Simulation summary

Pt (space group Fm-3m, No. 225), O–vacancy complex; PBEsol on rescaled r2SCAN geometries (remark: not checked against measurements; run without spin, though r2SCAN would give the crystal moments); log₁₀ cv for 50% O trapping at 100 °C (cv in vacancies per host atom): -16.6; log₁₀ cv for 50% O trapping at 400 °C (cv in vacancies per host atom): -9.5; log₁₀ cv for 50% O trapping at 800 °C (cv in vacancies per host atom): -6.3
Mo3Al (space group Pm-3n, No. 223), V_Mo–O complex; r2SCAN (remark: not checked against measurements); log₁₀ cv for 50% O trapping at 100 °C (cv in vacancies per host atom): -30.5; log₁₀ cv for 50% O trapping at 400 °C (cv in vacancies per host atom): -17.1; log₁₀ cv for 50% O trapping at 800 °C (cv in vacancies per host atom): -10.9
TiB2 (space group P6/mmm), O trapped at a vacancy of B; r2SCAN (remark: not checked against measurements); log₁₀ cv for 50% O trapping at 100 °C (cv in vacancies per host atom): -44.6; log₁₀ cv for 50% O trapping at 400 °C (cv in vacancies per host atom): -25.1; log₁₀ cv for 50% O trapping at 800 °C (cv in vacancies per host atom): -16.0
WC (space group P-6m2), O trapped at a vacancy of W; r2SCAN (remark: not checked against measurements); log₁₀ cv for 50% O trapping at 100 °C (cv in vacancies per host atom): -59.9; log₁₀ cv for 50% O trapping at 400 °C (cv in vacancies per host atom): -33.9; log₁₀ cv for 50% O trapping at 800 °C (cv in vacancies per host atom): -21.8
TiAl3 (space group I4/mmm), O trapped at a vacancy of Al, the lowest of the inequivalent Al sites; PBEsol on rescaled r2SCAN geometries (remark: not checked against measurements); log₁₀ cv for 50% O trapping at 100 °C (cv in vacancies per host atom): -18.3; log₁₀ cv for 50% O trapping at 400 °C (cv in vacancies per host atom): -10.4; log₁₀ cv for 50% O trapping at 800 °C (cv in vacancies per host atom): -6.8
PtAl2 (space group Fm-3m, No. 225), V_Pt–O complex; PBEsol on rescaled r2SCAN geometries (remark: not checked against measurements; a lower, broken-up form of the interstitial isn't counted); log₁₀ cv for 50% O trapping at 100 °C (cv in vacancies per host atom): -31.6; log₁₀ cv for 50% O trapping at 400 °C (cv in vacancies per host atom): -17.8; log₁₀ cv for 50% O trapping at 800 °C (cv in vacancies per host atom): -11.4
Pd2Si (space group P-62m, No. 189), V_Pd–O complex, lowest in energy of the symmetry-distinct Pd sites; PBEsol on rescaled r2SCAN geometries (remark: not checked against measurements; the whole cell distorts, so it may depend much on the cell's size); log₁₀ cv for 50% O trapping at 100 °C (cv in vacancies per host atom): -15.7; log₁₀ cv for 50% O trapping at 400 °C (cv in vacancies per host atom): -8.7; log₁₀ cv for 50% O trapping at 800 °C (cv in vacancies per host atom): -5.4
Ni3Si (space group Pm-3m, No. 221), V_Ni–O complex; RPBE on rescaled r2SCAN geometries (remark: not checked against measurements); log₁₀ cv for 50% O trapping at 100 °C (cv in vacancies per host atom): -20.0; log₁₀ cv for 50% O trapping at 400 °C (cv in vacancies per host atom): -11.6; log₁₀ cv for 50% O trapping at 800 °C (cv in vacancies per host atom): -7.7